When a free-standing (001) film of 6 cation layers cut from polar orthorhombic (Pca21) Hf0.5Zr0.5O2 (polar axis c, Hf and Zr in alternate planes, 1×2 cell, with 2 × (OH⁻ added on the positive face and H⁺ added on the negative face), doped with 1 Y for Hf and 1 interstitial H per 53 Å² cell, dopants in the outermost cation layer at the polarization's negative face) is calculated with r²SCAN+rVV10 (remark: not checked against measurements), the average ECN of Y is 5.2, the mean yttrium bond length ⟨d⟩ is 2.250 angstrom, the average q_Bader(Y) is 2.26 e, the shortest Y–H distance is 3.18 angstrom and the mean Δ(bond vector) far from dopants is 0.01 angstrom.

When an adatom of H on free-standing monolayer ZrNCl (β) is calculated with r²SCAN+rVV10 (remark: depends on the cell's size; a carrier spreads over the cell; the same atoms are lower as another defect; not checked against measurements), the E^f[D^0] with H2(g) as the reservoir is 2.24 eV.